Compound  Symmetry  Method  Result
Tl2AgInBr6  P21/c  r2SCAN+rVV10  EFG V_zz (Tl) -3.57 ×10²¹ V/m²; EFG asymmetry (Tl) 0.52; EFG V_zz (Ag) -1.40 ×10²¹ V/m²; EFG asymmetry (Ag) 0.26; EFG V_zz (In) 1.25 ×10²¹ V/m²; EFG asymmetry (In) 0.55
SnTa3S6  P63/mcm  DFT (r2SCAN)  EFG V_zz (Sn) -1.29 ×10²¹ V/m²; EFG asymmetry (Sn) 0.00; EFG V_zz (S) 2.80 ×10²¹ V/m²; EFG asymmetry (S) 0.51; size of the S NMR quadrupolar coupling C_Q 4.69 MHz; max. NQR freq. (S) 2.45 MHz
Cu₃SbSe₄  P-43m, cubic  DFT (r2SCAN)  EFG V_zz (Cu) 2.26 ×10²¹ V/m²; EFG asymmetry (Cu) 0.00; size of the Cu NMR quadrupolar coupling C_Q 12.0 MHz; max. NQR freq. (Cu) 6.02 MHz; EFG V_zz (Sb) 0.00 ×10²¹ V/m²; EFG V_zz (Se) 34.5 ×10²¹ V/m²
RbFe(SO4)2  P-3  r2SCAN+U  EFG V_zz (Rb) 4.10 ×10²¹ V/m²; EFG asymmetry (Rb) 0.00; size of the Rb NMR quadrupolar coupling C_Q 13.2 MHz; max. NQR freq. (Rb) 6.62 MHz; EFG V_zz (Fe) -0.34 ×10²¹ V/m²; EFG asymmetry (Fe) 0.15
Tl₂H₂Te  R-3m, rhombohedral  r2SCAN+rVV10  EFG V_zz (Te) -10.9 ×10²¹ V/m²; EFG asymmetry (Te) 0.00
FrEuBi  P4/nmm, tetragonal  r2SCAN+rVV10  EFG V_zz (Bi) 11.8 ×10²¹ V/m²; EFG asymmetry (Bi) 0.09; size of the Bi NMR quadrupolar coupling C_Q 120 MHz; max. NQR freq. (Bi) 20.0 MHz
Ba₂Sr₆Cu₃Co₅O₂₄  P2, monoclinic  r2SCAN+U  EFG V_zz (Ba) 3.30 ×10²¹ V/m²; EFG asymmetry (Ba) 0.52; size of the Ba NMR quadrupolar coupling C_Q 18.8 MHz; max. NQR freq. (Ba) 9.82 MHz
ordered Ta₀.₅Nb₀.₅  Cmmm, orthorhombic  DFT (r2SCAN)  EFG V_zz (Ta) 3.38 ×10²¹ V/m²; EFG asymmetry (Ta) 0.60; size of the Ta NMR quadrupolar coupling C_Q 259 MHz; max. NQR freq. (Ta) 53.5 MHz; EFG V_zz (Nb) -1.16 ×10²¹ V/m²; EFG asymmetry (Nb) 0.45
YAu₂InGa  P4/nmm, tetragonal  DFT (r2SCAN)  EFG V_zz (Y) 3.10 ×10²¹ V/m²; EFG asymmetry (Y) 0.00; EFG V_zz (In) -2.98 ×10²¹ V/m²; EFG asymmetry (In) 0.00; size of the In NMR quadrupolar coupling C_Q 55.6 MHz; max. NQR freq. (In) 9.26 MHz
Mg₂AgSn  P4/mmm, tetragonal  DFT (r2SCAN)  EFG V_zz (Sn) -4.49 ×10²¹ V/m²; EFG asymmetry (Sn) 0.00
CuAl₂Cr₃S₈  R3m, rhombohedral  DFT (r2SCAN)  EFG V_zz (Cu) -0.29 ×10²¹ V/m²; EFG asymmetry (Cu) 0.45; size of the Cu NMR quadrupolar coupling C_Q 1.53 MHz; max. NQR freq. (Cu) 0.788 MHz; EFG V_zz (Cr) 0.43 ×10²¹ V/m²; EFG asymmetry (Cr) 0.95
Sr₂Zn₄Ga  P2₁/m, monoclinic  DFT (r2SCAN)  EFG V_zz (Ga) -3.17 ×10²¹ V/m²; EFG asymmetry (Ga) 0.41; size of the Ga NMR quadrupolar coupling C_Q 13.1 MHz; max. NQR freq. (Ga) 6.74 MHz